DFT results

HSE06 gives a (100) slab of BaCoO3 (#63) (8.5 Å film) (remark: doubtful) an E_vac − E_CBM of 4.6 eV.
OFR2 predicts that a neutral In vacancy (site 2 of 2) in Mg12AuIn3 (P4/mmm) (32-atom cell, from the pure elements) (remark: doubtful: it includes the strain energy of another functional's geometry) has an E_f of 1.3 eV.
LDA predicts that a neutral Mo vacancy in MoAs2 (Cmc21) (36-atom cell, As-rich) (remark: doubtful: it includes the strain energy of another functional's geometry) has an E_f of 1.5 eV.
PBEsol+DMFT gives the (10-10) surface of Sc3Rh2In3 (P-62m) (6.4 Å film) a computed energy band gap of 0.0 eV.
HSE06 predicts that InGa3AlP5 (#44) (remark: doubtful: it includes the strain energy of another functional's geometry) has an enthalpy of formation of -0.5 eV per atom.
DD-r²SCANH predicts that enargite-type Cu3PS4 has a computed largest energy gap near the Fermi level of 2.429 eV and a computed energy gap between occupied and unoccupied states of 2.429 eV.
r2SCAN predicts that Sc2V3O8 (#12) has a lattice parameter a of 10.62 Å, a unit-cell edge length b of 5.752 Å, a c-axis length of 4.944 Å, a volumetric mass density of 4.348 g/cc, a mean nearest-neighbour distance of 1.980 Å and a conventional unit-cell parameter β of 110.3 deg.
PET-MAD-S 1.6 (machine-learned potential) predicts that Pd2Bi (#36) (remark: without LO-TO splitting) has a highest phonon wavenumber at q = 0 (without LO–TO splitting) of 169 cm^-1.